Calculated properties

PBEsol gives MnB4 (Immm) ((001) plane strained biaxially by +1.5%, remaining dimensions unchanged) a density of states within about 0.2 eV of the Fermi level of 0.155 states/eV per atom, a spin polarisation near the Fermi level of -16.14 %, a largest spin moment on one atom of 0.569 μB, an energy relative to the unstrained cell of 5.824 meV/atom and a mean in-plane stress, positive in tension of 9.640 GPa.
GFN1-xTB (tight binding) predicts that GeSiC2 (R3m) (at 4.5 GPa) has a density of states within about 0.2 eV of the Fermi level of 0.197 states/eV per atom.
r²SCAN gives Zr2V2C3 (C2/m) a density of states within about 0.2 eV of the Fermi level of 0.391 states/eV per atom.
MS0 gives Ta2NbS6 (P-31m) (lattice fixed to that of Ta2CrS6) a density of states within about 0.2 eV of the Fermi level of 0.479 states/eV per atom.
r²SCAN gives Mn2W3Sn (Cmmm) a density of states within about 0.2 eV of the Fermi level of 0.464 states/eV per atom, a spin polarisation near the Fermi level of -10.12 % and a largest spin moment on one atom of 3.551 μB.
rev-vdW-DF2 predicts that HfTi2Te6 (P-31m) (biaxially strained by -2.4% in the (0001) plane) (remark: doubtful: the average over energy may be far from the value at the Fermi level itself, and can even change the other way) has a density of states within about 0.2 eV of the Fermi level of 0.504 states/eV per atom.
vdW-DF-C09 predicts that cubic perovskite BaNbO3 (Pm-3m) has a density of states within about 0.2 eV of the Fermi level of 0.243 states/eV per atom.
PBEsol gives Fe6IrSi (R-3m) (remark: doubtful: two programs disagree under PBEsol) a density of states within about 0.2 eV of the Fermi level of 0.884 states/eV per atom and a spin polarisation near the Fermi level of -14.06 %.
PBEsol predicts that TiSiGe (Amm2) (-0.75% biaxial strain in the (010) plane) has a density of states within about 0.2 eV of the Fermi level of 0.273 states/eV per atom, an energy relative to the unstrained cell of 1.314 meV/atom and a mean in-plane stress, positive in tension of -1.911 GPa.
rSCAN gives Pt7In (Fm-3m) (remark: doubtful) a density of states within about 0.2 eV of the Fermi level of 1.056 states/eV per atom.
LDA predicts that SbBSe (R-3m) (biaxially strained by +4.5% in the (0001) plane) has a density of states within about 0.2 eV of the Fermi level of 0.163 states/eV per atom.
optB88-vdW predicts that Cu3SbSe4 (I-42m) (-1% [001] uniaxial strain) has a density of states within about 0.2 eV of the Fermi level of 0.307 states/eV per atom.
MS-B86bl gives Zr4SnC2Sb (P-6m2) a density of states within about 0.2 eV of the Fermi level of 0.465 states/eV per atom.
TM gives ScNi2Cd (Fm-3m) a density of states within about 0.2 eV of the Fermi level of 0.736 states/eV per atom and a mean Fermi velocity of 4.530 10⁵ m/s.
r2SCAN+SOC gives NbAl6 (C2/m) (-0.8% [001] uniaxial strain) a density of states within about 0.2 eV of the Fermi level of 0.461 states/eV per atom.
r2SCAN-L gives Hf6RhPb2 (P-62m) (+1% uniaxial strain along [0001]) a density of states within about 0.2 eV of the Fermi level of 0.788 states/eV per atom.
TPSS predicts that Ba2FeTaO6 (P4/mmm) (lattice fixed to that of Sr2FeTaO6) has a density of states within about 0.2 eV of the Fermi level of 0.243 states/eV per atom, a spin polarisation near the Fermi level of -47.52 % and a largest spin moment on one atom of 3.333 μB.
r2SCAN+rVV10 gives ScTaCoSi2 (C2/m) (at 8 GPa) a density of states within about 0.2 eV of the Fermi level of 0.592 states/eV per atom.
PBEsol predicts that CaNi2AlSi (I-4m2) (lattice fixed to that of CaNi2AlGa) has a density of states within about 0.2 eV of the Fermi level of 0.582 states/eV per atom.
r²SCAN predicts that InGa4P2Bi3 (Imm2) has a density of states within about 0.2 eV of the Fermi level of 0.082 states/eV per atom.
PBEsol predicts that TiAl3-type VPt3 ((100) plane strained biaxially by +1.5%, remaining dimensions unchanged) has a density of states within about 0.2 eV of the Fermi level of 0.944 states/eV per atom, a mean Fermi velocity of 3.074 10⁵ m/s, a spin polarisation near the Fermi level of 29.95 %, a largest spin moment on one atom of 0.614 μB, an energy relative to the unstrained cell of 11.22 meV/atom and a mean in-plane stress, positive in tension of 8.341 GPa. Experiment gives unstrained VPt3 (phase not stated) an ordered moment of 1 μB (for V, 1.7 K, atomically ordered).
rSCAN gives TiNbN (P4/nmm) (lattice fixed to that of ZrNbN) a density of states within about 0.2 eV of the Fermi level of 0.518 states/eV per atom.
r2SCAN+D3(BJ) gives Sr4PdCuZn2 (P-6m2) a density of states within about 0.2 eV of the Fermi level of 0.729 states/eV per atom, a shear modulus (Hill average) of 9.56 GPa, a Young's modulus (Hill average) of 25.48 GPa, an elastic constant C11 of 53.74 GPa, an elastic constant C12 of 29.57 GPa and an elastic constant C13 of 13.11 GPa.
PBEsol gives Ti7Mn2 (C2/m) (biaxially strained by -1.6% in the (001) plane) a density of states within about 0.2 eV of the Fermi level of 1.074 states/eV per atom, an energy relative to the unstrained cell of 6.575 meV/atom and a mean in-plane stress, positive in tension of -4.285 GPa.
PBEsol gives Fe3Ni (R-3m) (remark: doubtful: two programs disagree under PBEsol) a density of states within about 0.2 eV of the Fermi level of 1.004 states/eV per atom.
PBEsol predicts that Rh3GaGe2 (P6/mmm) has a density of states within about 0.2 eV of the Fermi level of 0.402 states/eV per atom, a shear modulus (Hill average) of 82.39 GPa, a Young's modulus (Hill average) of 213.4 GPa, an elastic constant C11 of 280.5 GPa, an elastic constant C12 of 117.7 GPa and an elastic constant C13 of 111.2 GPa.
PBEsol gives Co2Rh2NiAg (Amm2) a density of states within about 0.2 eV of the Fermi level of 1.334 states/eV per atom, a spin polarisation near the Fermi level of -33.93 % and a largest spin moment on one atom of 1.824 μB.
r2SCAN-L gives Ti3Ni2Si3Ge (Cm) (on the lattice of Hf3Ni2Si3Ge) a density of states within about 0.2 eV of the Fermi level of 0.598 states/eV per atom.
PBEsol predicts that CoNi5 (C2/m) (biaxially strained by -2% in the (001) plane) has a density of states within about 0.2 eV of the Fermi level of 1.268 states/eV per atom, a spin polarisation near the Fermi level of -75.28 %, a largest spin moment on one atom of 1.673 μB, an energy relative to the unstrained cell of 13.79 meV/atom and a mean in-plane stress, positive in tension of -11.04 GPa.
PBEsol gives ScHfIrCo (F-43m) (biaxially strained by +2% in the (110) plane) a density of states within about 0.2 eV of the Fermi level of 0.609 states/eV per atom, a mean Fermi velocity of 3.664 10⁵ m/s, a spin polarisation near the Fermi level of 6.25 %, a largest spin moment on one atom of 0.904 μB, a magnetocrystalline anisotropy (positive for an easy axis) of 0.020 meV/atom and a magnetocrystalline anisotropy per volume (positive for an easy axis) of 0.193 MJ/m³.
r²SCAN gives Hf4Si2CN (P-3m1) a density of states within about 0.2 eV of the Fermi level of 0.330 states/eV per atom, a shear modulus (Hill average) of 110.5 GPa, a Young's modulus (Hill average) of 275.0 GPa, an elastic constant C11 of 289.6 GPa, an elastic constant C12 of 97.59 GPa and an elastic constant C13 of 131.7 GPa.
rMS-RPBEl gives AuNdO2 (R-3m) a density of states within about 0.2 eV of the Fermi level of 1.095 states/eV per atom, a mean Fermi velocity of 0.437 10⁵ m/s, a spin polarisation near the Fermi level of 97.64 % and a largest spin moment on one atom of 2.703 μB.